Computed values

MACE-MPA-0 (machine-learned potential) run on TiCo6Ge6 (titanium cobalt germanide) (No. 191), (11-20)-plane biaxial strain: +1% finished: strain energy = 2.824 meV/atom, avg. in-plane stress (+ = tension) = 3.379 GPa
AM05 run on TiCoNiSi6 (titanium cobalt nickel silicide) (No. 156), uniaxial strain ε = +2% along [1-100] finished: strain energy = 2.233 meV/atom, uniaxial stress (tension positive) = 2.858 GPa
SevenNet-l3i5 (machine-learned potential) run on TaMoSe4 (tantalum molybdenum selenide), two-dimensional structure, -1.2% in-plane biaxial strain finished: strain energy = 3.735 meV/atom, mean normal membrane stress (tension positive) = -1.515 N/m
MACE-MPA-0 (machine-learned potential) run on BaPbHf2O6 (barium lead hafnium oxide) (No. 123), (001)-plane biaxial strain: -4.5% finished: strain energy = 75.53 meV/atom, avg. in-plane stress (+ = tension) = -20.13 GPa